Simulation summary

We ran r2SCAN on tetragonal Sc<sub>2</sub>PtAlS [P4/nmm] and found that its Re(ε) at 633 nm is -2.8 and its imaginary part of the dielectric constant at a wavelength of 633 nm is 10.
We ran r2SCAN+rVV10 on monoclinic Ra<sub>3</sub>In<sub>2</sub>Bi<sub>4</sub> [C2/m] and found that its Re(ε) at 633 nm is 11 and its imaginary part of the dielectric constant at a wavelength of 633 nm is 13.
When rhombohedral Y<sub>3</sub>Pd<sub>2</sub> [R-3] is calculated with r2SCAN, the Re(ε) at 633 nm is -5.1 and the imaginary part of the dielectric constant at a wavelength of 633 nm is 15.
When La2Sn5Ge [I4mm] is calculated with r2SCAN, the Re(ε) at 633 nm is -11 and the imaginary part of the dielectric constant at a wavelength of 633 nm is 25.
We ran r2SCAN on trigonal RhPd<sub>2</sub>In<sub>6</sub> [P-3m1] and found that its Re(ε) at 633 nm is -9.5 and its imaginary part of the dielectric constant at a wavelength of 633 nm is 8.8.
We ran r2SCAN on Sr2ZnGa5 [Cmcm] and found that its Re(ε) at 633 nm is 2.7 and its imaginary part of the dielectric constant at a wavelength of 633 nm is 24.
We ran r2SCAN on tetragonal Sc<sub>2</sub>CuGa<sub>9</sub> [P4/mmm] and found that its Re(ε) at 633 nm is -24 and its imaginary part of the dielectric constant at a wavelength of 633 nm is 41.
When tetragonal ordered MgHf<sub>0.5</sub>Ti<sub>0.5</sub>Rh<sub>2</sub> [P4/mmm] is calculated with r2SCAN, the Re(ε) at 633 nm is -2.9 and the imaginary part of the dielectric constant at a wavelength of 633 nm is 11.
When orthorhombic VIr<sub>3</sub> [Pmmn] is calculated with r2SCAN, the Re(ε) at 633 nm is 15 and the imaginary part of the dielectric constant at a wavelength of 633 nm is 49.
We ran r2SCAN+rVV10 on Y8GeP3Te3 [R-3m] and found that its Re(ε) at 633 nm is 6.0 and its imaginary part of the dielectric constant at a wavelength of 633 nm is 6.4.
When tetragonal IrAuZn [P4/nmm] is calculated with r2SCAN, the Re(ε) at 633 nm is -8.5 and the imaginary part of the dielectric constant at a wavelength of 633 nm is 27.
We ran r2SCAN on tetragonal LaRh<sub>2</sub>B<sub>2</sub> [I4/mmm] and found that its Re(ε) at 633 nm is 5.1 and its imaginary part of the dielectric constant at a wavelength of 633 nm is 16.